Calculated properties

When LiOH·H2O in C2/m is calculated with r2SCAN+rVV10, the crystal density is 1.59 g/cm3, the energy above the convex hull of competing phases is -20 meV/atom and the cohesive energy Ec is 3.78 eV/atom. Experiment gives LiOH·H2O (C2/m) a density of 1510 kg/m³ (monoclinic, 298 K).